First-principles data

Within HSE06, Pb2CaNSb [P4/mmm, tetragonal] (remark: doubtful: it includes the strain energy of another functional's geometry) is found to have a heat of formation of -0.08 eV per atom.
Within PBEsol, Ni2Se3 [R-3] (-1.5% biaxial strain in the (0001) plane, other dimensions held) is found to have an average DOS within approximately ±0.2 eV of the Fermi level of 0.568 states/eV per atom, a strain-induced change in total energy of 6.236 meV/atom and a mean in-plane stress σ∥ (positive = tensile) of -3.881 GPa.
Sn2Mn3S3Se2 [R3m, rhombohedral] (on the lattice of Sn2Cd3S3Se2) was studied in r2SCAN, where its calculated band gap Eg equals 0.00 eV.
Within HSE06, MoPt3 intermetallic [Pm-3m, cubic] is found to have an atomic volume of 15.3 A^3/atom.